r2SCAN+rVV10 predicts that Y2PtSn in No. 123 has a total magnetic moment per atom of 0.00 μ_B/atom.
r2SCAN predicts that a (021)-oriented surface of Mn3Fe5 in No. 65 has a specific surface energy of 2.28 J/m^2.